We ran LAK on AlTa2 (space group No. 194) and found that its formation energy is -0.18 eV per atom. Measurements on AlTa2 (P42/mnm) find a formation enthalpy of -34.2 kJ/mol (298 K, Knudsen effusion mass spectrometry).
We ran r2SCAN+D3(BJ) on CaSr3K2Rb2Sb4 (space group No. 42) (remark: doubtful: it includes the strain energy of another functional's geometry) and found that its formation energy is -0.96 eV per atom.
We ran MS-B86bl on Sn2InCu4Au (space group No. 25) (remark: doubtful: it includes the strain energy of another functional's geometry) and found that its formation energy is 0.03 eV per atom.
We ran r2SCAN-L on SnSc2 (space group No. 194) and found that its formation energy is -0.54 eV per atom.
We ran DFT (LDA) on β-SeO2 (remark: doubtful: it includes the strain energy of another functional's geometry) and found that its formation energy is -0.93 eV per atom. In the lab, SeO2 (P42/mbc) shows a formation enthalpy of -53.8 kcal/mol (298 K).
When Ti2SrKO6 (space group No. 123) is calculated with OFR2, the formation energy is -2.86 eV per atom.
We ran DFT (LDA) on CsCl-type RuSi and found that its formation energy is -0.68 eV per atom. In the lab, RuSi (phase not stated) shows a formation enthalpy of -0.347 eV/atom (298 K).
We ran DFT (r2SCAN) on Ti3Mo3Au2 (space group R32) and found that its formation energy is -0.20 eV per atom.